With rev-vdW-DF2, we obtain for Al3 Bi3 Cd1 Te3 Zn2 (Cm) (remark: doubtful: it includes the strain energy of another functional's geometry) an energy of mixing from CdAlBiTe and ZnAlBiTe in the R3m structure of -1.378 meV/atom.